DFT results

breakup of an adsorbed P2 molecule into 2 surface-bound phosphorus atoms on the Si-terminated (011) face of IrSi (unit cell edges b < a < c) by rev-vdW-DF2 → P–P separation in the transition state of the bond undergoing scission 3.38 Å, modulus of the imaginary harmonic frequency of the transition structure on a rigid slab 16 cm^-1, net atomic Bader charges summed over the adsorbate in the transition state -0.42 e, ΔZPE‡ (forward) -0.02 eV